Calculated properties

| crystal | symmetry | theory | result |
|---|---|---|---|
| RbNa2OCl | P4/mbm | HSE06+BSE | ground-state direct-exciton binding energy 0.840 eV |
| MgHg6Te7 | R3m | DFT-r2SCAN | formation enthalpy -0.32 eV per atom |